DFT results

ScTiCu4Al2 (space group P4/mmm, tetragonal) | DFT-r2SCAN | lattice constant a: 4.295 Å | lattice constant c: 6.052 Å | density: 5.965 g/cm³ | mean distance to the nearest neighbour: 2.606 Å
BaSrPdAg (space group Amm2, orthorhombic), -1% biaxial strain in the (001) plane | DFT-HSE06 (remark: without LO-TO splitting) | highest zone-center phonon: 119 cm⁻¹
W5Au (space group Cmmm, orthorhombic) | PET-MAD-S 1.6 (machine-learned potential) | bulk modulus: 260 GPa
TiTa4 (space group R-3m, rhombohedral) | DFT-r2SCAN | lattice constant a: 4.661 Å | lattice constant c: 14.21 Å | density: 14.38 g/cm³ | mean distance to the nearest neighbour: 2.810 Å
CuScTe2 (space group R3m, rhombohedral) | DFT-r2SCAN | density: 5.011 g/cm³ | mean distance to the nearest neighbour: 2.664 Å | lattice constant a: 4.415 Å | lattice constant c: 21.41 Å | mean distance from the Sc site to its 4 nearest neighbours: 2.806 Å
ScPt2Zn2Ga2 (space group R-3m, rhombohedral) | DFT-PBEsol | phonon-limited resistivity at 300 K: 16.7 μΩ cm
Hf4PbGeAs6 (space group I-42m, tetragonal) | DFT-PBEsol | density of states within about 0.4 eV of the Fermi level: 0.391 states/eV per atom | shear modulus (Hill average): 47.95 GPa | Young's modulus (Hill average): 126.3 GPa | highest zone-centre vibration of the computed cell: 256.1 cm⁻¹ | energy of mixing from Hf2GeAs3 and Hf2PbAs3 in the P-4m2 structure: 21.51 meV/atom | Poisson's ratio (Hill average): 0.317
ordered SrI0.5Br1.5 (space group P-4m2, tetragonal) | MACE-MPA-0 (machine-learned potential) | elastic constant C44: 0.44 GPa | Poisson's ratio (Hill average): 0.409
ZrNbB4 (space group Pmmm), 1 + 1 superlattice | DFT-PBEsol | formation energy: -0.93 eV per atom
Co4Rh (space group I4/m, tetragonal) | DFT-r2SCAN | lattice constant a: 5.710 Å | lattice constant c: 3.573 Å | density: 9.656 g/cm³ | mean distance to the nearest neighbour: 2.507 Å | shortest distance from Rh to its first shell of neighbours: 2.551 Å | longest distance from Rh to its first shell of neighbours: 2.556 Å
CsAlC2O6 (space group R-3, rhombohedral) | DFT-r2SCAN | formation energy: -2.11 eV per atom
Al2LaZn3 (space group P6/mmm) | DFT-PBEsol | formation energy: -0.27 eV per atom
CrGe (space group P2_13, cubic) | DFT-HSE06 (remark: doubtful) | lowest optical phonon at the zone centre (negative if imaginary): -42.96 cm⁻¹
Ni2Te (space group Cmcm, orthorhombic) | rVV10 | volume: 18.2 Å³ per atom
V5WC3 (space group P3m1) | DFT-PBEsol | elastic constant C33: 471.9 GPa | elastic constant C44: 91.64 GPa | Poisson's ratio (Hill average): 0.276 | longitudinal speed of sound in a polycrystal: 7.301 km/s | transverse speed of sound in a polycrystal: 4.062 km/s | elastic Debye temperature: 607.5 K
Mg3ZnTi2O8 (space group R-3m, rhombohedral) | DFT-PBEsol | elastic constant C13: 107.5 GPa | elastic constant C33: 278.3 GPa | elastic constant C44: 69.57 GPa | Poisson's ratio (Hill average): 0.301 | longitudinal speed of sound in a polycrystal: 8.081 km/s | transverse speed of sound in a polycrystal: 4.314 km/s